Calculated properties

| formula | case | theory | remark | result |
|---|---|---|---|---|
| amorphous Si3N4 surface with 4.3 NH2 and 4.3 NH groups per nm² | surface N atom (bonded to 2 H and Si, and to W of the adsorbate; level with the adsorbate-free surface's top heavy atom) beside intact adsorbed WF6, coverage 0.86 per nm² | r²SCAN ΔSCF on r²SCAN+rVV10 geometries | its lab check passed, but had no case like this; one small patch, and a learned potential made the glass; the surface is metastable, as it has a lower form; partly dissociated, with a bond stretched by over 18% | core-level N 1s binding energy (from the vacuum level of the adsorbate-free surface, calibrated to one measured line) 403.58 eV; core-level N 1s binding-energy shift (relative to the substrate's own line) 2.56 eV; initial-state part of the N 1s shift (relative to the substrate's own line) 2.07 eV; final-state (screening) part of the N 1s shift (relative to the substrate's own line) 0.49 eV |
| clean (010) face of orthorhombic NiSi (Pnma, shortest axis b) | N atom (bonded to N, and to Si and Ni of the surface) of intact adsorbed N2O, coverage 0.89 per nm² | PBEsol ΔSCF on r²SCAN+rVV10 geometries | its lab check passed, but had no case like this; the thin slab distorts; the surface is metastable, as it has a lower form; at best metastable, as a reacted form is lower; a bond of the surface opens | core-level N 1s binding energy (from the Fermi level, calibrated to one measured line) 397.98 eV |
| (10-10)-oriented AlN whose outermost Al atoms each carry one NH2 and whose outermost N atoms each carry one H | surface N atom (bonded to 3 Al, and to Al of the adsorbate; 1.7 Å below the adsorbate-free surface's top heavy atom) beside the adsorbed product of the step N-H* + AlEt3 → N-AlEt2* + C2H6, coverage 1.08 per nm² | PBEsol ΔSCF on r²SCAN+rVV10 geometries | its lab check passed, but had no case like this; the product may have lower forms | core-level N 1s binding energy (from the vacuum level of the adsorbate-free surface, calibrated to one measured line) 400.95 eV; core-level N 1s binding-energy shift (relative to the substrate's own line) 0.01 eV |
| α-cristobalite SiO2(101) with 4.9 single silanols per nm² | N atom (in C6H17N2OZr; bonded to 2 C and Zr; one of 2 alike) of the adsorbed product of the step O-Zr(NEtMe)3* + H2O → O-Zr(NEtMe)2(OH)* + HNEtMe (earlier: Zr(NEtMe)4 binds at O-H and loses NEtMe as HNEtMe), coverage 0.61 per nm² | HSE06 ΔSCF on r²SCAN+rVV10 geometries | its lab check passed, but had no case like this; the product may have lower forms | core-level N 1s binding energy (from the vacuum level of the adsorbate-free surface, calibrated to one measured line) 402.76 eV |
| MIM capacitor with TiN(001) electrodes, amorphous HfO2 and amorphous SiO2 dielectrics and 1.7 added O per nm² | N atom (bonded to 6 Ti at 2.00 to 2.21 Å; bonded to the added Ti; in the electrode's outer plane against the amorphous HfO2) at Ti on Hf's site (2.1 Å into the amorphous HfO2 from the electrode's outer plane) in a stack | r²SCAN ΔSCF | atoms' shifts narrowly missed their lab check; one small model of the interface; includes a wider rearrangement of the stack | core-level N 1s binding energy (from the Fermi level, calibrated to one measured line) 397.34 eV; core-level N 1s binding-energy shift (relative to the mean line inside the electrode without the defect) 0.16 eV |
| clean GaAs(110) surface | N atom (in C6H18HfN3; bonded to 2 C and Hf, and to Ga of the surface) of the adsorbed product of the step Hf(NMe2)4 → Hf(NMe2)3* + NMe2*, coverage 0.74 per nm² | PBEsol ΔSCF on r²SCAN+rVV10 geometries | its lab check passed, but had no case like this; the product may have lower forms | core-level N 1s binding energy (from the vacuum level of the adsorbate-free surface, calibrated to one measured line) 403.96 eV |
| clean TiN(100) surface | surface N atom (bonded to 5 Ti, and to Si of the adsorbate; level with the adsorbate-free surface's top heavy atom) beside intact adsorbed Si2H6, coverage 0.86 per nm² | PBEsol ΔSCF on r²SCAN+rVV10 geometries | its lab check passed, but had no case like this | core-level N 1s binding energy (from the Fermi level, calibrated to one measured line) 397.65 eV; core-level N 1s binding-energy shift (relative to the substrate's own line) 0.22 eV |
| Rh(111) (clean surface) | N atom (bonded to O, and to 3 Rh of the surface) of intact adsorbed NO, coverage 1.01 per nm² | r²SCAN ΔSCF on r²SCAN+rVV10 geometries | - | core-level N 1s binding energy (from the Fermi level, calibrated to one measured line) 400.30 eV |
| Al2O3 on InGaZn4O7 (both amorphous) | added N atom (bonded to 2 Al at 1.84 to 1.94 Å, 1 Ga at 1.97 Å and 1 Zn at 2.00 Å; 1.2 Å into the amorphous Al2O3 from the interface) at an O vacancy with 2 N in place of 2 O beside it (charge +3; spin moment 1 μB; 1.3 Å into the amorphous Al2O3 from the interface) in a stack | PBEsol ΔSCF on HSE06 geometries | atoms' shifts narrowly missed their lab check; one small model of the interface; the mean of any spin-split line; includes a wider rearrangement of the stack; atoms move off their sites | core-level N 1s binding energy (from the valence band maximum of amorphous InGaZn4O7, calibrated to one measured line) 396.09 eV |
| amorphous Al2O3 with 7.2 OH per nm² | N atom (bonded to 2 C, and to Al of the surface) of intact adsorbed pyridine, coverage 0.90 per nm² | r²SCAN ΔSCF on r²SCAN+rVV10 geometries | one small patch, and a learned potential made the glass; the surface is metastable, as it has a lower form | core-level N 1s binding energy (from the vacuum level of the adsorbate-free surface, calibrated to one measured line) 405.54 eV |
| Al(111) (clean surface) | N atom (bonded to 2 C and Hf, and to Al of the surface; one of 2 alike) of intact adsorbed Hf(NMe2)4, coverage 0.91 per nm² | r²SCAN ΔSCF on r²SCAN+rVV10 geometries | its lab check passed, but had no case like this | core-level N 1s binding energy (from the Fermi level, calibrated to one measured line) 398.75 eV |
| GaN(10-10), with one NH2 on each top Ga and one H on each top N | surface N atom (bonded to H and 3 Ga; donating an H bond to N; 1.8 Å below the surface's top heavy atom; one of 6 alike) | HSE06 ΔSCF on r²SCAN+rVV10 geometries | its lab check passed, but had no case like this | core-level N 1s binding energy (from the vacuum level, calibrated to one measured line) 402.07 eV; core-level N 1s binding-energy shift (relative to the substrate's own line) 0.89 eV |
| nitrided SiO2 on Si(110) | N atom (bonded to 3 Si at 1.72 to 1.75 Å; 0.0 Å from the defect's centre; 0.2 Å into the Si from the interface) at an N dangling bond (backed by two Si) (charge 0; spin moment 1 μB; 0.2 Å into the Si from the interface) in a stack | PBEsol ΔSCF on HSE06 geometries | atoms' shifts narrowly missed their lab check; one small model of the interface; the mean of any spin-split line; the defect has rebonded away from its first site | core-level N 1s binding energy (from the valence band maximum of Si, calibrated to one measured line) 397.40 eV |
| unpassivated silicon (100) in the p(2×2) tilted-dimer structure | N atom (in C8H24N4Ta; bonded to 2 C and Ta, and to Si of the surface) of reacted Ta(NMe2)5 (split into C6H18N3Ta (on Si) and 2 × C2H6N (on Si)), coverage 0.85 per nm² | HSE06 ΔSCF on r²SCAN+rVV10 geometries | its lab check passed, but had no case like this; other products may be lower | core-level N 1s binding energy (from the vacuum level of the adsorbate-free surface, calibrated to one measured line) 404.13 eV |
| clean MgO(100) surface | N atom (bonded to 2 H and C, and to Mg of the surface) of intact adsorbed aniline, coverage 0.71 per nm² | r²SCAN ΔSCF on r²SCAN+rVV10 geometries | - | core-level N 1s binding energy (from the vacuum level of the adsorbate-free surface, calibrated to one measured line) 405.15 eV |
| clean monoclinic HfO2(-111) surface | N atom (bonded to 2 H and N, and to Hf of the surface) of intact adsorbed N2H4, coverage 0.76 per nm² | HSE06 ΔSCF on r²SCAN+rVV10 geometries | its lab check passed, but had no case like this | core-level N 1s binding energy (from the vacuum level of the adsorbate-free surface, calibrated to one measured line) 407.17 eV |